First-principles data

According to hybrid DFT (HSE06), a neutral C interstitial in Nb5Ga2Sb [I4/mcm] (32-atom cell, from the pure elements) (remark: doubtful: it includes the strain energy of another functional's geometry) has an energy of formation of 0.44 eV.
According to DFT (r2SCAN), the (110) surface of WRu2Al [Fm-3m] (6.4 Å film) has an E_vac − E_F of 4.79 eV.
At the TASK level, PtPd₃ (11-20) [P-6m2, No. 187] (6.8-Å-thick slab) shows an E_vac − E_F of 4.31 eV.
According to SCAN, Sc₄Sn₂S₇N [Immm, No. 71] (large pair separation) (remark: doubtful: the average over energy may be far from the value at the Fermi level itself, and can even change the other way) has a density of states within about 0.4 eV of the Fermi energy of 0.231 states/eV per atom.